{"compound": "(0001)-oriented α-gallium(III) oxide surface", "space_group": "R-3c", "system": "4.5 Å thick film", "method": "DFT (PBEsol)", "surface energy [J/m²]": 1.19}